Computed values

Crystal; Symmetry; Case; Functional; Remark; Result
RhNbO4; -; film, in (001) orientation,, ≈13-Å-thick layer, indices in the ordered crystal's lattice basis; HSE06; -; calculated minimum direct energy gap 2.174 eV
BeCdGe2As4; I-4; neutral Ge-on-As antisite, 32-atom cell, from the pure elements; HSE06; doubtful: it includes the strain energy of another functional's geometry; formation energy E_f 1.27 eV
Hf4AuZnC2; P-6m2; (11-20) surface, 8.1 Å film; HSE12s; -; calculated band-gap energy 0.00 eV
MgBeSe2; I-42d; -; PBEsol; -; static εr 8.1
ordered WSnTe0.5S3.5; P1; -; r2SCAN+rVV10; -; heat of formation -0.37 eV per atom
CsCl-type LaAg; Pm-3m; (110) surface, 13.3 Å film; PBEsol; -; E_vac − EF 2.89 eV
Pd6Ag7Hg; C2; -; r2SCAN; doubtful: the cell and its end members may not have kept one structure; mixing enthalpy with respect to Immm Pd3Ag4 and Immm Pd3Hg4 -6.157 meV per atom
Nb12Pd3In; Pmmm; neutral Nb vacancy (V_Nb) (site 4 of 5), 32 atoms/cell; PBEsol; -; average DOS within approximately ±0.4 eV of the Fermi level 1.061 states/eV per atom
scandium aluminate perovskite; Pnma; Ag substituting for Al (Ag_Al), 1 out of 8; r2SCAN; -; "net spin magnetic moment per cell 2 μB; maximum spin magnetic moment on a single atom 0.824 μB"
RbLi2BiCl6; R-3; -; PBEsol; -; bulk elastic modulus 15 GPa
In2BiSe4; Imma; Pb substituting for In (Pb_In) (6-fold site), 1 out of 8; r2SCAN; -; substitution energy E_sub -0.25 eV
LiNbOsSn; F-43m; -; rev-vdW-DF2; doubtful: the gap is so narrow that the bands may be inverted; hole effective mass mh* harmonically averaged over directions 0.486 m_e